| Crystal | Symmetry | Functional | Density [g/cm3] | E$_{compound}$ − E$_{competing}$ phases [meV per atom] | Cohesive energy per atom [eV per atom] |
|---|---|---|---|---|---|
| O2 Pb1 Pd1 | Imma | r2SCAN meta-GGA | 9.43 | -15 | 4.08 |